{"compound": "ZrS", "space_group": "P4/nmm", "system": "+3% biaxial strain in the (110) plane, other dimensions held", "method": "HSE06", "electronic DOS in a window of about ±0.2 eV centered on the Fermi energy [states/eV per atom]": 0.501}
{"compound": "Ta3NbW2Ag2", "space_group": "Pmm2", "system": "at 12 GPa", "method": "rVV10", "electronic DOS in a window of about ±0.2 eV centered on the Fermi energy [states/eV per atom]": 0.807}
{"compound": "Zr4CN", "space_group": "Cmmm", "method": "optB88-vdW", "electronic DOS in a window of about ±0.2 eV centered on the Fermi energy [states/eV per atom]": 0.654}
{"compound": "In5AsSb4", "space_group": "R-3m, no. 166", "system": "at 4 GPa", "method": "PBEsol", "electronic DOS in a window of about ±0.2 eV centered on the Fermi energy [states/eV per atom]": 0.579}
{"compound": "Zr3Se2Te4", "space_group": "P-3m1, no. 164", "system": "(0001) biaxial strain, ε = -1.5%", "method": "r2SCAN+rVV10", "electronic DOS in a window of about ±0.2 eV centered on the Fermi energy [states/eV per atom]": 0.257, "total energy per atom referenced to zero strain [meV per atom]": 4.134, "average of the two in-plane principal stresses (tension taken as positive) [GPa]": -1.426}
{"compound": "ε-Ti2N", "system": "(100) biaxial strain, ε = +1.2%", "method": "r²SCAN", "electronic DOS in a window of about ±0.2 eV centered on the Fermi energy [states/eV per atom]": 0.462, "total energy per atom referenced to zero strain [meV per atom]": 3.806, "average of the two in-plane principal stresses (tension taken as positive) [GPa]": 4.164}
{"compound": "Ti-Fe-Au compound Ti5Fe4Au", "space_group": "P4/mmm, no. 123", "method": "optB86b-vdW", "electronic DOS in a window of about ±0.2 eV centered on the Fermi energy [states/eV per atom]": 0.515}
{"compound": "Zr-Fe-Ni compound Zr4FeNi", "space_group": "I422, no. 97", "method": "PBEsol", "electronic DOS in a window of about ±0.2 eV centered on the Fermi energy [states/eV per atom]": 1.314, "Voigt–Reuss–Hill shear modulus [GPa]": 24.56, "Hill Young's modulus EH [GPa]": 69.11, "elastic stiffness constant C11 [GPa]": 173.9, "elastic stiffness constant C12 [GPa]": 149.7, "elastic stiffness constant C13 [GPa]": 85.39}